Calculations on MoP4 (space group C2/c) with r2SCAN yield a density of 4.48 g/cm³, a cohesive energy of 4.23 eV/atom and a states at Fermi level of 0.06 per eV per atom.

Calculations on sulvanite-type copper niobium selenide with r²SCAN+rVV10 yield a static permittivity of 8.